Computed values

## Ba5In3HfNb3O18 (No. 12)
DFT-r2SCAN results
magnetization M: 0.00 μB/atom

## Ga8BiAs7 (No. 216)
r2SCAN+rVV10 results
E_form: -0.35 eV/atom